{"formula": "zinc orthovanadate (Zn3V2O8)", "sg": "Cmce", "case": "Ir substitutional on vanadium, 1 out of 4", "xc": "DFT (r2SCAN)", "substitution energy [eV]": 8.8}
{"formula": "Cr6GaAs", "sg": "Pm-3", "case": "Si substitutional on Ga, 1 out of 4", "xc": "LAK", "remark": "doubtful: it includes the strain energy of another functional's geometry", "substitution energy [eV]": -1.1}
{"formula": "6H-zinc sulfide", "case": "Be substitutional on Zn (site 2 of 3), 1 out of 18", "xc": "hybrid DFT (HSE06)", "remark": "doubtful: it includes the strain energy of another functional's geometry", "substitution energy [eV]": -0.3}
{"formula": "WMo3Se6Te2", "sg": "Pmm2", "case": "Br substitutional on Te, 1 out of 4", "xc": "rev-vdW-DF2", "substitution energy [eV]": 0.2}
{"formula": "La4Ni3Pb4", "sg": "R3", "case": "K substitutional on La (7-fold site), 1 out of 12", "xc": "vdW-DF-cx", "remark": "doubtful: it includes the strain energy of another functional's geometry", "substitution energy [eV]": 1.3}
{"formula": "Cu3Au-type PtCu3", "case": "Sc substitutional on Pt, 1 out of 8", "xc": "hybrid DFT (HSE06)", "substitution energy [eV]": 0.1}
{"formula": "Ni3AuInBi", "sg": "P3m1", "case": "Cd substituting for In, 1 in 6", "xc": "r2SCAN+rVV10", "substitution energy [eV]": 0.3}
{"formula": "In4Sn", "sg": "C2/m", "case": "Pb substituting for Sn, 1 in 6", "xc": "DFT (r2SCAN)", "substitution energy [eV]": 0.1}
{"formula": "Ti3Sn", "sg": "Pm-3m", "case": "Al substituting for Sn, 1 in 8", "xc": "optPBE-vdW", "substitution energy [eV]": 0.0}
{"formula": "Hf6NiSi2", "sg": "P-62m", "case": "Al substitutional on Si, 1 out of 6", "xc": "DFT (r2SCAN)", "substitution energy [eV]": 1.0}
{"formula": "ZrPd6Si4", "sg": "P-6m2", "case": "Pt substitutional on Pd (11-fold site), 1 out of 36", "xc": "SCAN+rVV10", "remark": "doubtful: it includes the strain energy of another functional's geometry", "substitution energy [eV]": -0.3}
{"formula": "Ta4NbCN4", "sg": "P3m1", "case": "Sb substitutional on Nb, 1 out of 4", "xc": "PET-OMAD-S (machine-learned potential)", "substitution energy [eV]": 4.8}
{"formula": "AgCu2SbTe4", "sg": "I-42m", "case": "Bi substitutional on Te, 1 out of 20", "xc": "DFT (PBEsol)", "substitution energy [eV]": 0.7}
{"formula": "Mo3Al8", "sg": "C2/m", "case": "Zn substituting for Al (site 4 of 4), 1 in 24", "xc": "DFT (PBEsol)", "substitution energy [eV]": 0.6}
{"formula": "SrTaNO2", "sg": "I4cm", "case": "S substitutional on N, 1 out of 8", "xc": "hybrid DFT (HSE06)", "substitution energy [eV]": 0.6}
{"formula": "FeRh4Si2", "sg": "R-3m", "case": "Cr substitutional on Fe, 1 out of 4", "xc": "DFT (PBEsol)", "substitution energy [eV]": 0.3}